{"formula": "La4AlN3", "sg": "P63/mmc", "xc": "DFT-r2SCAN", "bulk modulus [GPa]": 82}
{"formula": "alpha-Zr", "sg": "P63/mmc", "case": "(20-23) surface", "expt.": "Zr (α (hcp), P63/mmc): mean surface energy = 1.9 J/m²", "xc": "DFT-r2SCAN", "surface energy [J/m²]": 1.80}
{"formula": "BeAlPTe", "sg": "R3m", "xc": "DFT-r2SCAN", "calculated least direct gap [eV]": 2.77}
{"formula": "BaSr2O3", "sg": "P-3m1", "xc": "DFT-HSE06", "calculated least direct gap [eV]": 4.15}